perovskite PrCrO3: calculated and measured properties

Density
- calculated, r2SCAN+rVV10: 6.94 g/cm³
- calculated, r2SCAN+U: 6.85 g/cm³
- lab: 6.949 g/cm³ (perovskite, from unit-cell volume)